1. hexagonal MgCo₃B₂ [P6₄22]: r2SCAN Vzz at the Mg nucleus -1.64 ×10²¹ V/m², asymmetry parameter of the electric field gradient at Mg 0.27, Mg NQCC (absolute value) 7.87 MHz, highest nuclear quadrupole resonance frequency of magnesium 2.33 MHz, Vzz at the B nucleus -0.81 ×10²¹ V/m², asymmetry parameter of the electric field gradient at B 0.63
2. ZrIn [I41/amd]: r2SCAN average interband ε₂ between 800 and 2500 nm 31
3. HfTaMo4 [Cmmm]: r2SCAN elastic constant C44 92.9 GPa, elastic constant C55 151 GPa, elastic constant C66 94.5 GPa
4. ZrVFe [Imma]: r2SCAN real relative permittivity (n² − k²) at 633 nm -2.6, imaginary part of the relative permittivity at 633 nm 32
5. monoclinic V₂Pd₅Pt₅ [C2/m]: r2SCAN (remark: metallic, and in good metals electrons carry most of the heat) bulk/shear modulus ratio 2.57, longitudinal sound velocity 4.65 km s⁻¹, transverse elastic wave velocity vt 2.35 km s⁻¹, average elastic wave velocity vm 2.64 km s⁻¹, ΘD 320 K, minimum lattice thermal conductivity κ_min 0.87 W m-1 K-1
6. orthorhombic Y₃RuPt₂InSn₂ [Amm2]: r2SCAN bare conduction-electron plasma energy Ep 3.30 eV, lowest bare plasma energy over all polarisations 2.78 eV, lowest volume plasmon energy Ep 14.73 eV, solar-weighted absorptance of an optically thick sample 51 %, visible transmittance T_vis at a film thickness of 10 nm 22 %, width of the energy range where the principal components of Re ε differ in sign 0.00 eV
7. orthorhombic La₃EuO₄Cl₄ [Pmm2]: r2SCAN net magnetization 0.30 T
8. monoclinic KAlGeSe₃ [P2₁/m]: r²SCAN+rVV10 energy above hull (E_hull) 71 meV atom⁻¹, E_coh 3.71 eV/atom, theoretical density 4.12 g/cm³
9. C8H5ClN2O [P21/c]: r²SCAN+rVV10 conduction-band effective mass 3.40 m_0
10. rhombohedral KTlB₂Cl₈ [R-3]: r²SCAN+rVV10 average Bader charge of K 0.89 e, average Bader charge of Tl 0.81 e, average Bader charge of B 2.05 e, average Bader charge of Cl -0.72 e
11. orthorhombic Mg₅Au₂In₂ [Cmce]: r2SCAN real relative permittivity (n² − k²) at 633 nm -26, imaginary part of the relative permittivity at 633 nm 18
12. monoclinic Nb₂PdS₆ [C2/m]: r²SCAN+rVV10 elastic constant C46 -2.8 GPa
13. cubic Mg₃Pd₂Al [Fd-3m]: r2SCAN enthalpy of formation -0.6 eV/atom
14. CaLaMg10 [Pmmm]: r2SCAN interband contribution to ε2 at 3 eV 7.0, interband contribution to ε2 at 5 eV 1.8
15. hexagonal Hf₄C₂TeS [P-6m2]: r2SCAN real relative permittivity (n² − k²) at 633 nm -2.4, imaginary part of the relative permittivity at 633 nm 14
16. tetragonal Pd₂PtGa [P4/mmm]: r2SCAN Ga 4p electron count per atom (filled states) 2.0, DOS-weighted average of E − EF over occupied Ga 4p states -4.19 eV